initially bare tetragonal SrTiO3(001), TiO2-ended, after replacing 0.8 O per nm² by 2 Cl each, 1.21 nm² cell; r2SCAN+rVV10 (remark: from a provisional projection); ICOHP(Cl-Ti), mean for added Cl bonded to 2 Ti -2.44 eV; mean Cl-Ti bond order (ICOBI) for added Cl bonded to 2 Ti 0.39